Calculated properties

Calculations on an O atom (bonded to 1 In and 3 Zn at 1.91 to 2.16 Å) in a-InGaZnO4 (cooling rate 3 K/ps) (defect-free, quenched sample 4) with r²SCAN with semicore states (remark: such values missed their lab check; a learned potential made the glass) yield a quadrupole coupling C_Q of ¹⁷O of 1.77 MHz.